Computed values

Formula & Symmetry & System & Method & Remark & Result \\
\hline
NaAuClBr & #160 & in the NaAgClBr lattice & GGA-PBE & - & lowest optical phonon at the zone centre (negative if imaginary) -52.64 cm⁻¹ \\
Ge5SiN8 & #6 & - & GGA-PBEsol & - & lattice constant a 8.008 Å; lattice constant b 3.067 Å; lattice constant c 8.023 Å; density 4.892 g/cm³; mean distance to the nearest neighbour 1.815 Å; β of the conventional cell 119.9 ° \\
Th2SbN2 & #139 & pressurized to 2 GPa & r2SCAN+SOC & - & calculated band gap 0.00 eV \\
CoCuO4 & #38 & - & LDA & - & density of states within about 0.2 eV of the Fermi level 0.730 states/eV per atom \\
VW & #141 & -4.5% biaxial strain parallel to (001) & GGA-PBEsol & - & density of states within about 0.2 eV of the Fermi level 0.768 states/eV per atom; energy relative to the unstrained cell 80.74 meV/atom; mean in-plane stress, positive in tension -21.89 GPa \\
Ni2CuPb & #156 & - & revPBE & doubtful: it includes the strain energy of another functional's geometry & energy of formation 0.26 eV per atom \\
CsScPBr & #160 & - & GGA-PBE & - & static permittivity 15.1 \\
alpha-CaGe2 & - & - & MACE-MPA-0 (machine-learned potential) & - & energy of formation -0.48 eV per atom \\
CuSn2ZnO4 & P4mm & at 2 GPa & MS2 & - & calculated band gap 0.00 eV \\
Be3Sn & #187 & - & r²SCAN & - & energy of formation 0.83 eV per atom \\
MnPtS2 & #164 & - & LDA & not the ground state & net moment 0.00 μB per atom \\
TaVS5 & #6 & pressurized to 1 GPa & GGA-PBE & - & density of states within about 0.2 eV of the Fermi level 0.588 states/eV per atom; spin polarisation near the Fermi level 22.16 % \\